## BaZn2Al (R-3m), neutral Al-on-Zn antisite, 32-atom cell, from the pure elements
vdW-DF-C09 results
remark: doubtful: it includes the strain energy of another functional's geometry
formation energy E_f: -0.05 eV

## MgNi6As3P (P-6m2)
PBEsol results
volume per atom: 12.7 Å³/atom